First-principles data

crystal & symmetry & theory & net magnetic moment μ [μB/atom] \\
\hline
ReP3 & Pnma & DFT-r2SCAN & 0.00 \\
rhombohedral Co15Ga2Y2 & R-3m & DFT-r2SCAN & 1.25 \\